With MACE-MPA-0 (machine-learned potential), we obtain for a (010)-oriented FeSc$_{2}$Si$_{2}$ surface (space group C2/m) (5.9 Å thick film) a specific surface energy of 1.88 J/m2.
Calculations on the Si$_{Ga}$ defect (site 2 of 4) in Ga$_{4}$In$_{2}$P$_{5}$As (space group P3m1) (1/16 substitution) with optB88-vdW (remark: doubtful: it includes the strain energy of another functional's geometry) yield a ΔE$_{sub}$ of 1.25 eV.
With DFT (PBEsol), we obtain for the N$_{O}$ defect (site 5 of 7) in BaH$_{2}$SiP$_{4}$O$_{14}$ (space group P$\bar{1}$) (7.14% N doping) (remark: doubtful: the result may have an error that comes from the set-up or the analysis) a maximum local spin moment of 0.280 μ_B.
With DFT (PBEsol), we obtain for Al$_{3}$ZnAg$_{4}$Ca$_{2}$ (space group P$\bar{4}$m2) a DOS within ~0.4 eV of E$_{F}$ of 0.496 states/eV per atom.